First-principles data

r²SCAN predicts that N in place of O at the (110) twin boundary in m-HfO2 (charge state -1, single solute atom in a 1.15 nm² boundary cell) (remark: not checked against measurements; no finite-size charge correction) has an energy of the solute at its most stable segregation site minus that on a substitutional site in bulk HfO2 of -0.06 eV.